Calculated properties

With r2SCAN, we obtain for rhombohedral NiCo2SbO6 (space group #146) a maximum on-site magnetic moment of 2.49 μ_B, a magnetization of 0.11 T and an energy of the lowest non-ferromagnetic order relative to the ferromagnetic state of -9 meV per magnetic atom.
With r2SCAN, we obtain for trigonal Mg5N2S2 (space group #164) a ρ of 2.49 g/cm³, an energy relative to the most stable decomposition products of 134 meV per atom and a cohesive energy of the solid of 3.80 eV/atom.
Calculations on monoclinic Fe4F13 (space group #8) with r2SCAN+U yield a magnetic moment per atom of 0.06 μB/atom.
Calculations on orthorhombic LiFe2VS4 (space group #42) with r2SCAN+rVV10 yield a theoretical minimum direct band gap of 0.79 eV.
Calculations on Ti2ReO6 (space group P42/mnm) with r2SCAN yield a ρ of 6.59 g/cm³, an energy relative to the most stable decomposition products of 104 meV per atom, a cohesive energy of the solid of 6.43 eV/atom and a density of states at the Fermi level of 0.15 per eV per atom.
Calculations on monoclinic Co4Fe5Ge3O16 (space group #8) with r2SCAN+U yield a formation energy per atom of -1.61 eV/atom.
With r2SCAN, we obtain for LaNb3O6 (space group R32) a formation energy per atom of -2.99 eV/atom.
Calculations on rhombohedral Mn4Co3Al (space group #160) with r2SCAN yield a formation energy per atom of -0.26 eV/atom.
With PBEsol, we obtain for KOH·2H2O (space group P4mm) a volume per atom of 9.1 Å³ per atom.
Calculations on rhombohedral V3Mo3Si2 (space group #155) with r2SCAN yield a ρ of 7.58 g/cm³, a cohesive energy of the solid of 5.54 eV/atom and a density of states at the Fermi level of 0.38 per eV per atom.
With HSE06, we obtain for monoclinic SrBe2F6 (space group #3) a theoretical band gap of 9.81 eV.
Calculations on tetragonal Hf2NbV6 (space group #141) with PBE yield a ρ of 8.75 g/cm³, an energy relative to the most stable decomposition products of 25 meV per atom, a cohesive energy of the solid of 5.78 eV/atom and a density of states at the Fermi level of 2.21 per eV per atom.
Calculations on orthorhombic Ca2VSbO6 (space group #36) with r2SCAN yield a ρ of 3.92 g/cm³, an energy relative to the most stable decomposition products of -6 meV per atom and a cohesive energy of the solid of 5.56 eV/atom.
With r2SCAN+rVV10, we obtain for triclinic Cd13Sb10 (space group #1) a formation energy per atom of -0.05 eV/atom.
With HSE06, we obtain for monoclinic Pb8Te7I2 (space group #12) a theoretical band gap of 1.34 eV.
With r2SCAN, we obtain for trigonal AgAu2Sn2 (space group #164) (spin polarisation off) a volume per atom of 22.5 Å³ per atom.
Calculations on cubic BeO (beryllia) (space group #223) with DD-r2SCANH yield an offset of the lowest direct gap above the band gap computed with DD-r²SCANH of 0.00 eV.
Calculations on MgS2O7 (space group P21/c) with r2SCAN yield a magnetic moment per atom of 0.00 μB/atom.
Calculations on monoclinic NOBr3 (space group #11) with r2SCAN+D4 yield a volume per atom of 28.1 Å³ per atom.
Calculations on rhombohedral Sr4Ni2V2O11 (space group #166) with a learned potential, which relaxed it where DFT didn't yield a volume of the structure optimised with an ML potential alone of 13.04 Å³ per atom, a formation energy ΔEf predicted by a machine-learned interatomic potential (MLIP) for its own relaxed structure of -2.644 eV/atom and an energy above the hull after geometry optimization with a machine-learning force field alone of 52 meV per atom.
With PBE, we obtain for tetragonal LaNi2B2C (lanthanum nickel borocarbide) (space group #139) a formation energy per atom of -0.44 eV/atom.
With r2SCAN, we obtain for ScPt2Al (space group Pnma) a formation energy per atom of -1.20 eV/atom.
Calculations on CsCuTe (space group P63/mmc) with r2SCAN yield a ρ of 5.33 g/cm³ and a cohesive energy of the solid of 2.98 eV/atom.
With r2SCAN, we obtain for U5Ga3N (space group P63/mcm) (no spin) a volume per atom of 19.1 Å³ per atom.